amorphous Al2O3 with 7.2×10¹⁴ OH/cm², reaction O-H* + SiCl4 → O-SiCl3* + HCl, 1.11 nm² cell; r2SCAN+rVV10 (remark: this method missed its lab check on barriers; a higher saddle may lie on the way; one patch of a glass that a learned potential made; other bonds change too; the slab has a lower form); ETS − E(separated reactants): -0.72 eV
clean tungsten (110) surface, reaction [C8H20NSi]* + HfCl4 → Cl* + [C8H20NSi]HfCl3* at a full inhibitor layer of butyl(dimethylamino)dimethylsilane (bound by SiMe2(nBu)(NMe2) → SiC8H20N* + ½ H2; 2.0 per nm²), 1.48 nm² cell; optB88-vdW//r2SCAN+rVV10 (remark: not checked against measurements; from a constrained structure, not a true saddle); ETS − E(separated reactants): 0.73 eV; Ea from the adsorbed state: 1.31 eV
amorphous HfO2 with 6.7×10¹⁴ OH/cm², reaction MoCl5 → MoCl4* + Cl* at a full inhibitor layer of acetic acid (bound by AcOH + OH* → C2H3O2* + H2O; 6.7 per nm²), 1.19 nm² cell; HSE06-D3(BJ)//r2SCAN+rVV10 (remark: not checked against measurements; from a constrained structure, not a true saddle; one patch of a glass that a learned potential made); ETS − E(separated reactants): 3.90 eV; Ea from the adsorbed state: 5.31 eV; shift of the transition-state energy by the inhibitor, inhibited less uninhibited surface, each at its best site: 6.80 eV
amorphous SiO2 with 4.1×10¹⁴ OH/cm², reaction O-H* + Ru(tmm)(CO)3 → O-Ru(CO)3(tmm·H)* (Ru(tmm)(CO)3 = tricarbonyl(trimethylenemethane)ruthenium) at a full inhibitor layer of 2,2,6,6-tetramethyl-3,5-heptanedione (enol) (bound by Hthd + OH* → C11H19O2* + H2O; 1.4 per nm²), 1.45 nm² cell; HSE06-D3(BJ)//r2SCAN+rVV10 (remark: not checked against measurements; an unconfirmed saddle; one patch of a glass that a learned potential made; the reference layer relaxed to a lower form; the slab has a lower form); ETS − E(separated reactants): 1.53 eV; Ea from the adsorbed state: 2.10 eV; shift of the transition-state energy by the inhibitor, inhibited less uninhibited surface, each at its best site: 1.41 eV
clean ruthenium (0001) surface, reaction [C2H3O2]* + Hf(NEtMe)4 → NEtMe* + [C2H3O2]Hf(NEtMe)3* (Hf(NEtMe)4 = tetrakis(ethylmethylamido)hafnium) at a full inhibitor layer of acetic acid (bound by AcOH → C2H3O2* + ½ H2; 7.6 per nm²), 1.57 nm² cell; rev-vdW-DF2//r2SCAN+rVV10 (remark: not checked against measurements; a surface atom is drawn up, over an unknown barrier; from a constrained structure, not a true saddle); ETS − E(separated reactants): 6.27 eV; Ea from the adsorbed state: 6.86 eV
non-crystalline Si3N4 with 4.3 surface NH2 and 4.3 surface NH per square nanometer, reaction N-H* + Hf(OtBu)4 → N-Hf(OtBu)3* + tBuOH (Hf(OtBu)4 = tetrakis(tert-butoxo)hafnium) at a full inhibitor layer of acetylacetone (enol) (bound by Hacac + NH2* → C5H7O2* + NH3; 3.4 per nm²), 1.16 nm² cell; optB88-vdW//r2SCAN+rVV10 (remark: not checked against measurements; from a constrained structure, not a true saddle; its edge-sharing tetrahedra may be unusually reactive; one patch of a glass that a learned potential made; other bonds change too; the slab has a lower form); ETS − E(separated reactants): 6.76 eV; shift of the transition-state energy by the inhibitor, inhibited less uninhibited surface, each at its best site: 7.88 eV
clean copper (111) surface, reaction CoCp2 → Co(C5H5)* + C5H5* (CoCp2 = bis(cyclopentadienyl)cobalt) at a full inhibitor layer of butanethiol (bound by BuSH → C4H9S* + ½ H2; 6.1 per nm²), less one molecule per cell,, 1.48 nm² cell; optB88-vdW//r2SCAN+rVV10 (remark: not checked against measurements; a surface atom is drawn up, over an unknown barrier; from a constrained structure, not a true saddle); ETS − E(separated reactants): 3.15 eV; Ea from the adsorbed state: 3.85 eV; shift of the transition-state energy by the inhibitor, inhibited less uninhibited surface, each at its best site: 2.53 eV
clean molybdenum (110) surface, reaction MoO2Cl2 → MoO2Cl* + Cl* at a full inhibitor layer of C6H6 (bound by C6H6 → C6H5* + ½ H2; 2.6 per nm²), 1.54 nm² cell; r2SCAN+rVV10 (remark: not checked against measurements; from a constrained structure, not a true saddle; the inhibitors move aside, over an unknown barrier; the top may be a constrained point on the way into the layer); ETS − E(separated reactants): -0.98 eV